Relaxed structures from a DFT study of an O vacancy near the interface of amorphous Y2O3 on amorphous SiO2

They can include metastable forms and reference structures, such as a clean host or a free molecule. Learned potentials proposed many of the starting structures, and made any amorphous part.

A periodic cell (O259Si70Y80), relaxed in HSE06:
409
Lattice="11 11 0 -11 11 0 0 0 24.2653" pbc="T T T"
Y -9.809 11.942 0.016
Y 1.192 11.952 0.01
Si 1.221 5.888 0.156
Si 1.217 16.889 0.173
Y -1.966 6.693 0.424
Y -1.978 17.681 0.434
O -0.613 2.275 0.544
O -0.244 5.29 0.519
Y -3.723 9.644 0.495
Y 7.282 9.627 0.525
O -0.62 13.281 0.535
O -0.245 16.287 0.535
Si -6.751 11.887 0.627
Si 4.248 11.883 0.643
O 1.282 7.427 0.691
O -4.063 7.548 0.658
O 6.935 7.538 0.65
O 1.282 18.427 0.712
O 2.365 5.149 1.032
O -2.307 11.266 1.017
O 8.693 11.264 1.019
O 2.363 16.152 1.049
O 5.632 11.243 1.114
O -5.35 11.271 1.077
Y -5.885 6.671 1.161
Y 5.116 6.665 1.151
O -5.507 15.556 1.215
O 5.499 15.566 1.222
O -1.871 8.58 1.454
O -1.871 19.562 1.474
O -7.182 8.361 1.709
O 3.822 8.361 1.688
O -7.749 12.586 1.731
O 3.255 12.596 1.74
O -3.085 14.051 1.684
O 7.925 14.066 1.693
O -10.235 11.07 1.919
O 0.763 11.094 1.914
Y 3.731 3.738 2.101
Y 3.735 14.745 2.112
Y -0.949 3.964 2.275
O -2.393 5.827 2.33
Y -0.974 14.94 2.267
O -2.412 16.799 2.32
O -4.167 9.647 2.629
O 6.863 9.639 2.656
Y -3.879 12.086 2.66
Y 7.122 12.097 2.655
Y 2.066 7.071 2.816
Y -0.87 9.985 2.785
Y 2.06 18.071 2.838
Y -0.883 20.984 2.79
Y -3.371 7.722 3.139
O -5.469 13.668 3.104
O 5.539 13.687 3.108
Y -4.08 4.427 3.209
Y 7.626 7.691 3.195
Y -4.094 15.421 3.204
O -5.127 6.441 3.284
O 5.853 6.436 3.273
Y -9.161 12.079 3.474
Y 1.84 12.093 3.476
O 0.444 2.849 3.561
Y -6.223 9.432 3.644
Y 4.781 9.448 3.622
O 0.437 13.861 3.569
O 3.292 5.2 3.651
O 0.719 8.625 3.724
O 3.289 16.209 3.663
O 0.504 5.749 3.796
O 0.498 16.776 3.838
O 0.706 19.617 3.759
O -2.14 11.504 3.966
O 8.859 11.526 3.956
O -2.247 14.759 4.34
O -2.214 3.817 4.353
O -1.979 8.753 4.446
O -7.719 10.745 4.429
O 3.283 10.756 4.42
O -7.645 7.93 4.48
O 3.356 7.932 4.452
O -4.964 11.357 4.489
O 6.035 11.388 4.48
O -1.965 19.773 4.468
O -8.07 13.545 4.877
O 2.931 13.557 4.88
Y 1.662 4.353 5.031
Y -0.56 7.211 4.975
Y -0.572 18.224 4.993
Y -1.05 2.058 5.114
Y -1.05 13.046 5.117
Y 1.651 15.36 5.055
Y 4.557 6.214 5.164
O -4.715 8.382 5.237
O 6.241 8.432 5.206
Y -5.944 13.177 5.173
Y 5.062 13.201 5.178
Y 4.564 17.201 5.173
O -10.353 11.372 5.303
O 0.648 11.367 5.295
Y -9.056 9.366 5.446
Y 1.951 9.364 5.424
Y -3.426 10.226 5.383
Y 7.566 10.243 5.365
O -5.018 15.29 5.38
O 6.003 15.316 5.38
O -1.841 6.264 6.417
O 0.477 3.022 6.543
Y -3.056 4.464 6.526
O 2.933 5.481 6.499
O 0.483 14.006 6.546
Y -3.105 15.432 6.496
O 2.956 16.469 6.523
O 0.682 7.893 6.627
O -2.716 13.179 6.621
O 8.285 13.176 6.613
O 0.662 18.867 6.642
Y 2.114 12.442 6.756
Y -8.89 12.454 6.757
O -6.692 12.511 7.176
O 4.314 12.508 7.17
Y 6.378 7.976 7.436
O -6.824 8.194 7.402
O 4.178 8.177 7.378
O -4.359 10.439 7.439
O 6.676 10.426 7.44
Y -4.641 7.981 7.477
O -8.84 10.389 7.524
O 2.164 10.378 7.519
O -4.334 16.851 7.912
O -4.338 5.867 7.959
Y 2.335 7.023 7.967
Y 2.353 18.02 7.983
Y 0.062 9.976 8.346
Y -1.025 6.732 8.384
O -2.001 8.892 8.404
Y -6.656 10.287 8.408
Y 4.346 10.266 8.399
Y -3.336 12.178 8.405
Y 7.672 12.185 8.401
Y 0.069 21.011 8.376
O -1.91 15.582 8.532
Y -0.971 17.784 8.477
O -1.947 19.893 8.46
Y -0.096 3.254 8.636
O -1.934 4.494 8.606
Y -0.097 14.276 8.622
O 0.839 5.334 8.728
O 0.856 16.351 8.749
O -1.086 1.134 8.94
O 2.119 2.193 8.937
O -1.094 12.156 8.935
O 2.117 13.195 8.935
Y -6.696 13.872 8.852
Y 4.295 13.867 8.85
O 0.598 8.12 9.192
O 0.642 19.142 9.201
O -4.465 13.913 9.327
O 6.516 13.898 9.336
O -5.12 8.741 9.52
O 5.881 8.716 9.501
Y -3.744 4.944 9.828
Y -3.739 15.963 9.791
O -6.377 12.072 9.923
O 4.611 12.059 9.913
O -2.38 6.864 10.34
O 2.787 6.986 10.275
Y -3.153 9.084 10.302
Y 7.833 9.094 10.306
O 3.257 9.716 10.336
O 2.796 17.994 10.297
O -7.742 9.734 10.356
O -10.276 10.646 10.385
O 0.719 10.633 10.356
O -2.4 17.869 10.355
O -3.251 11.247 10.474
O 7.745 11.255 10.476
O 3.624 4.137 10.62
O 3.634 15.148 10.619
Y 1.648 5.204 10.692
Y 1.659 16.211 10.713
Y 2.564 11.786 10.84
O 0.17 3.408 10.93
Y -8.43 11.803 10.858
O 0.168 14.427 10.925
O 5.535 5.946 11.058
O -5.466 5.968 11.08
Y 4.592 8.031 11.136
Y 1.352 8.605 11.105
Y -1.093 11.747 11.094
Y 9.902 11.749 11.112
Y 1.371 19.621 11.127
Y -6.399 8.049 11.155
O -0.003 6.504 11.492
Y -4.83 12.566 11.51
Y 6.164 12.576 11.493
O -0.018 17.511 11.473
O -1.249 9.48 11.625
O -1.254 20.479 11.633
Si 4.679 4.737 11.731
Si -1.586 6.399 11.689
Si 4.682 15.749 11.736
Si -1.598 17.398 11.7
O -2.246 4.907 11.871
O -2.251 15.903 11.87
O -2.691 13.301 12.06
O 8.309 13.306 12.059
O -5.326 14.571 12.148
O 5.691 14.589 12.136
O 0.868 1.465 12.409
O -4.557 9.048 12.39
O 6.442 9.045 12.382
O 0.861 12.465 12.384
Si 0.491 3.009 12.477
Si 0.487 14.01 12.469
O -6.857 11.923 12.573
O 4.139 11.932 12.56
O -7.912 8.404 12.821
O 3.084 8.399 12.806
Si -2.272 3.604 12.889
O 1.655 4.07 12.936
O 3.718 5.44 12.925
O -2.044 7.347 12.942
Si -2.275 14.601 12.889
O 1.654 15.062 12.944
O 3.714 16.433 12.935
O -2.041 18.342 12.959
Si -1.446 8.856 13.095
Si -1.448 19.855 13.102
O -0.768 3.345 13.43
O -0.769 14.344 13.427
O 0.046 8.716 13.729
O 0.046 19.717 13.738
Si 2.405 5.206 13.845
Si -4.098 9.709 13.789
Si 6.895 9.709 13.782
O 6.249 11.25 13.85
O -2.458 9.844 13.871
O 8.536 9.844 13.874
O -4.747 11.249 13.861
Si 2.4 16.202 13.853
O 1.365 6.451 14.01
Si -6.402 11.473 14.03
Si 4.594 11.477 14.015
O 1.359 17.45 14.001
O -3.167 4.042 14.136
O -3.168 15.038 14.138
Si 3.465 8.612 14.344
Si -7.53 8.611 14.36
O -6.891 10.057 14.58
O 4.105 10.058 14.559
Si 0.859 7.787 14.8
Si 0.859 18.782 14.804
O -6.531 7.463 14.948
O 4.461 7.464 14.938
O -4.414 8.882 15.148
O 6.577 8.882 15.14
O 4.12 12.525 15.149
O -4.166 6.27 15.206
O -6.877 12.524 15.161
O -4.176 17.268 15.198
O 2.145 8.596 15.283
O 2.147 19.585 15.293
O 2.689 4.746 15.351
O 2.68 15.757 15.364
Si -3.642 4.777 15.473
Si -3.647 15.778 15.472
Si -5.081 7.508 15.676
Si 5.91 7.508 15.668
O 0.095 4.218 15.96
O 0.09 15.222 15.97
O -0.048 7.553 16.1
O -4.874 14.922 16.06
O 6.129 14.921 16.056
O -0.044 18.544 16.106
Si 1.648 4.129 16.426
Si 1.643 15.128 16.436
O 1.981 2.566 16.459
O -2.403 4.79 16.527
O 1.98 13.565 16.454
O -2.409 15.798 16.526
Si -7.645 12.745 16.564
Si 3.356 12.744 16.554
O -1.608 2.285 16.844
O -1.614 13.292 16.847
Si -1.16 3.834 16.914
Si -1.168 14.841 16.921
O -5.207 7.464 17.308
O 5.787 7.464 17.3
O -8.133 11.394 17.291
O 2.871 11.392 17.278
O -4.12 12.678 17.297
O 6.883 12.68 17.301
O 4.372 13.621 17.448
Si -5.078 14.004 17.356
Si 5.923 14.005 17.353
O -6.629 13.622 17.458
Si -0.428 7.899 17.632
O -1.931 8.475 17.637
Si -0.42 18.898 17.638
O -1.92 19.483 17.639
O 1.743 4.92 17.84
Si -2.606 12.553 17.894
Si 8.398 12.556 17.897
O 1.737 15.907 17.857
O -6.834 9.322 17.985
O 4.171 9.327 17.988
O -4.213 9.706 18.108
O 6.792 9.701 18.107
O -2.058 11.061 18.117
O 8.941 11.065 18.136
O -0.642 4.044 18.444
Si -5.424 8.673 18.373
Si 5.579 8.67 18.37
O 0.503 8.956 18.429
O 0.518 19.952 18.433
O -0.326 6.546 18.464
Si -2.665 9.625 18.495
Si 8.339 9.624 18.502
O -0.657 15.05 18.453
O -0.323 17.549 18.475
Si -7.563 10.628 18.577
Si 3.435 10.633 18.571
O -4.642 14.847 18.668
O 6.354 14.853 18.664
Si 0.444 5.18 18.802
Si 0.436 16.177 18.816
O -6.516 11.634 19.276
O 4.469 11.647 19.275
O -2.63 13.294 19.336
O 8.376 13.313 19.331
O -8.62 10.148 19.694
O 2.372 10.151 19.681
Si 1.083 9.218 19.924
Si -3.833 14.204 19.918
Si 7.167 14.213 19.913
Si 1.091 20.211 19.931
O -5.404 8.434 19.98
O 5.601 8.423 19.974
O 8.487 9.248 20.078
O -2.515 9.26 20.074
O 0.888 5.23 20.337
O 0.878 16.227 20.352
O 1.364 7.822 20.715
Si -6.004 12.128 20.718
Si 5.003 12.128 20.713
O -4.863 13.264 20.718
O 6.142 13.265 20.709
O 1.377 18.815 20.721
O 0.048 10.071 20.837
O 0.051 21.061 20.842
O -3.272 4.379 20.851
O -3.265 15.37 20.851
O 3.279 6.057 21.03
O 3.275 17.03 21.05
Si 1.698 6.308 21.232
Si 1.696 17.3 21.247
O -2.634 6.895 21.326
O 5.676 10.819 21.34
O -2.631 17.886 21.337
Si -5.531 9.21 21.428
Si 5.475 9.209 21.418
O -5.345 10.823 21.368
Si -2.701 8.499 21.467
Si 8.297 8.491 21.473
O -7.25 12.773 21.505
O 3.769 12.767 21.522
O -5.138 6.081 21.635
O 5.863 6.067 21.628
Si -3.588 5.653 21.786
Si -3.587 16.642 21.788
Si 4.366 5.784 22.198
O -6.806 8.84 22.232
O -4.089 8.888 22.23
O 4.19 8.859 22.216
O 6.908 8.879 22.23
Si 4.372 16.778 22.212
Si -0.314 10.034 22.421
Si -0.316 21.028 22.425
O -6.619 15.172 22.504
O 4.419 15.165 22.525
O -1.556 8.936 22.558
O -1.558 19.933 22.564
O 1.305 6.064 22.773
Si -7.367 13.755 22.789
Si 3.659 13.75 22.805
O 1.301 17.071 22.789
O -0.821 11.456 23.037
O 10.178 11.452 23.04
O -3.239 5.265 23.308
O 0.992 9.78 23.278
O -2.993 12.883 23.323
O 8.011 12.893 23.335
O -3.246 16.249 23.31
O 0.99 20.772 23.284
O 2.2 2.705 23.416
O 2.223 13.714 23.428
O 4.03 6.61 23.516
O 4.029 17.601 23.532
Y -8.143 8.723 23.933
Y 2.861 8.727 23.921
O -6.274 13.172 23.925
O 4.748 13.16 23.942
O -7.727 10.896 24.119
O 3.27 10.903 24.126
Y -4.219 14.405 24.119
Y 6.791 14.422 24.123
Si -1.763 12.342 24.16
Si 9.241 12.342 24.166
